GGA-PBEsol run on tantalum vanadium oxide TaVO₅ in P4/nmm, tetragonal, neutral vanadium vacancy (Vac_{V}), simulation box of 28 atoms (remark: doubtful) finished: largest on-site spin moment = 0.896 μB
vdW-DF-cx run on TiPt₂Se₃Te₃ in P3m1, trigonal, I at the Te position (I_{Te}) (site 1 of 3), substituted fraction x = 1/12 (remark: doubtful) finished: largest on-site spin moment = 0.389 μB
GGA-PBEsol run on intermetallic Ti₂Co(0 0 1) surface in I4/mmm, tetragonal, 9.5 Å slab (remark: doubtful) finished: largest on-site spin moment = 0.000 μB, spin polarization around the Fermi energy = 1.23 %
LDA+U run on manganese chromium selenide MnCr₂Se₄ in Fd3̄m, cubic finished: largest on-site spin moment = 4.502 μB
r²SCAN run on MnBiO4 in I41/amd finished: largest on-site spin moment = 1.608 μB
MS-PBEl run on zirconium vanadium nitride Zr₂VN₂ in C2/m, monoclinic, (0 0 1) face, 11.0 Å slab (remark: doubtful: differences from other cells or methods may come from unequal k-meshes, smearings or other settings) finished: largest on-site spin moment = 2.008 μB
HISS run on hafnium zirconium vanadium sulfide Hf₂ZrVS₈ in P2/m, monoclinic finished: largest on-site spin moment = 1.113 μB
GGA-PBEsol run on cesium copper carbide CsCuC₂ in P4₂/mmc, tetragonal, neutral C vacancy (V_{C}), simulation box of 32 atoms (remark: doubtful: differences from other cells or methods may come from unequal k-meshes, smearings or other settings) finished: largest on-site spin moment = 0.935 μB
PBEsol+D3(BJ)-ATM run on uranium platinum silicide UPt₂Si₂ in Fmmm, orthorhombic finished: largest on-site spin moment = 1.932 μB; vs lab value: UPt2Si2 (P4/nmm): ordered moment 1.67 μB (for U)
HSE run on Cr₂Ag₂SbS₆ in C2/m, monoclinic finished: largest on-site spin moment = 2.884 μB
r²SCAN run on Mg2VI6 in P-31m, sheet, 1 layer finished: largest on-site spin moment = 2.656 μB
HSE run on Ag3AsS4 in Pmn21, Re substituting for As, 1 in 4 (remark: doubtful: two programs disagree under PBEsol) finished: largest on-site spin moment = 1.030 μB
HSEsol run on elpasolite Rb₂NaTiF₆ finished: largest on-site spin moment = 0.902 μB
PBEsol+D3 run on CuSiF₆ in P1̄, triclinic finished: largest on-site spin moment = 0.737 μB
EV93 run on Ni2PtF8, (001) film, about 8 Å thick (on the ordered crystal's own axes), with H for the outermost F finished: largest on-site spin moment = 1.751 μB
HISS run on Ag2CrGaF8 in Cmmm finished: largest on-site spin moment = 2.562 μB